First-principles data

## Au7CuAl2 [I4/mmm], (100) surface, 8.3 Å film
r²SCAN results
work function φ: 4.81 eV

## NiPS [P21/c], (001) surface, 10.9 Å film
HSE06 results
work function φ: 5.27 eV

## Hf2PtAu, (001) film, about 13 Å thick (on the ordered crystal's own axes), with Ti for the outermost Hf
HSE06 results
remark: doubtful
work function φ: 3.73 eV

## Mo3Ag [Cmmm], (010) surface, 6.5 Å film
HSE06 results
work function φ: 4.61 eV

## Ba2MgAu, (110) film, about 8 Å thick (on the ordered crystal's own axes), with Ni for the outermost Au
GGA-PBEsol results
work function φ: 2.44 eV

## Ir4Rh5 [I4/mmm], (100) surface, 8.1 Å film
HSE06 results
work function φ: 4.36 eV

## (001) In2Te surface [No. 12], 18.5 Å film
r²SCAN results
work function φ: 4.25 eV

## (11-20) Ba2NiCu surface [No. 160], 8.6 Å film
GGA-PBEsol results
work function φ: 2.56 eV